Task: estimate the r2SCAN+U+rVV10 result for Br4 Cl2 Ni1 Rb2 [I4/mmm].
Answer: unscreened free-electron (Drude) plasma energy 1.95 eV, smallest principal Drude plasma energy ħω_p 0.58 eV, energy of the lowest-lying plasmon 1.59 eV, width of the transparent region above the plasmon frequency 0.44 eV, solar-weighted absorptance of an optically thick sample 73 % and luminous transmittance of a 10 nm thick film 83 %

Task: estimate the r2SCAN result for Nb3 Pd1 [Cmmm].
Answer: unscreened free-electron (Drude) plasma energy 6.01 eV, smallest principal Drude plasma energy ħω_p 4.65 eV, energy of the lowest-lying plasmon 11.98 eV, −ε′/ε″ (633 nm) 0.45, solar-weighted absorptance of an optically thick sample 32 % and luminous transmittance of a 10 nm thick film 18 %

Task: estimate the r2SCAN result for Ge4 La3 Zn4 [Immm].
Answer: unscreened free-electron (Drude) plasma energy 2.97 eV, smallest principal Drude plasma energy ħω_p 2.83 eV, energy of the lowest-lying plasmon 13.89 eV, solar-weighted absorptance of an optically thick sample 49 %, luminous transmittance of a 10 nm thick film 22 % and hyperbolic bandwidth 0.00 eV

Task: estimate the r2SCAN result for Pd2 Te1 [I4/mmm].
Answer: unscreened free-electron (Drude) plasma energy 6.73 eV, smallest principal Drude plasma energy ħω_p 6.55 eV, energy of the lowest-lying plasmon 15.59 eV, −ε′/ε″ (633 nm) 0.10, solar-weighted absorptance of an optically thick sample 37 % and luminous transmittance of a 10 nm thick film 24 %

Task: estimate the r2SCAN result for Cu2 Na2 Se3 [C2/m].
Answer: unscreened free-electron (Drude) plasma energy 2.02 eV, smallest principal Drude plasma energy ħω_p 1.26 eV, energy of the lowest-lying plasmon 15.88 eV, solar-weighted absorptance of an optically thick sample 72 %, luminous transmittance of a 10 nm thick film 77 % and hyperbolic bandwidth 0.19 eV

Q: What does r2SCAN give for Bi1 N3 Y4 [P63/mmc]?
A: The unscreened free-electron (Drude) plasma energy is 4.34 eV, the smallest principal Drude plasma energy ħω_p is 2.05 eV, the energy of the lowest-lying plasmon is 12.93 eV, the −ε′/ε″ (633 nm) is 0.86, the solar-weighted absorptance of an optically thick sample is 47 % and the luminous transmittance of a 10 nm thick film is 70 %.

Q: What does r2SCAN give for Ag2 Au1 Ca8 [C2/m]?
A: The unscreened free-electron (Drude) plasma energy is 2.90 eV, the smallest principal Drude plasma energy ħω_p is 2.65 eV, the energy of the lowest-lying plasmon is 3.88 eV, the width of the transparent region above the plasmon frequency is 0.00 eV, the −ε′/ε″ (633 nm) is 1.7 and the solar-weighted absorptance of an optically thick sample is 26 %.

Q: What does r2SCAN give for Ga2 Hf1 Ir1 [Cmcm]?
A: The unscreened free-electron (Drude) plasma energy is 4.41 eV, the smallest principal Drude plasma energy ħω_p is 3.36 eV, the energy of the lowest-lying plasmon is 18.71 eV, the −ε′/ε″ (633 nm) is 0.05, the solar-weighted absorptance of an optically thick sample is 45 % and the luminous transmittance of a 10 nm thick film is 26 %.

Task: estimate the r2SCAN result for Au2 La3 Si3 [Cmcm].
Answer: unscreened free-electron (Drude) plasma energy 2.10 eV, smallest principal Drude plasma energy ħω_p 1.65 eV, energy of the lowest-lying plasmon 13.13 eV, solar-weighted absorptance of an optically thick sample 51 %, luminous transmittance of a 10 nm thick film 29 % and hyperbolic bandwidth 0.00 eV

Q: What does r2SCAN give for Al3 Mg4 [P63/m]?
A: The unscreened free-electron (Drude) plasma energy is 6.82 eV, the smallest principal Drude plasma energy ħω_p is 6.75 eV, the energy of the lowest-lying plasmon is 13.02 eV, the −ε′/ε″ (633 nm) is 2.3, the solar-weighted absorptance of an optically thick sample is 11 % and the luminous transmittance of a 10 nm thick film is 15 %.

Q: What does r2SCAN give for Rh2 Sn4 Y3 [C2/m]?
A: The unscreened free-electron (Drude) plasma energy is 2.77 eV, the smallest principal Drude plasma energy ħω_p is 2.05 eV, the energy of the lowest-lying plasmon is 14.20 eV, the solar-weighted absorptance of an optically thick sample is 49 %, the luminous transmittance of a 10 nm thick film is 27 % and the hyperbolic bandwidth is 0.00 eV.

Q: What does r2SCAN give for Ti5Ru4Zn [P4/mmm]?
A: The unscreened free-electron (Drude) plasma energy is 2.78 eV, the smallest principal Drude plasma energy ħω_p is 2.02 eV, the energy of the lowest-lying plasmon is 11.97 eV, the solar-weighted absorptance of an optically thick sample is 44 %, the luminous transmittance of a 10 nm thick film is 12 % and the hyperbolic bandwidth is 0.00 eV.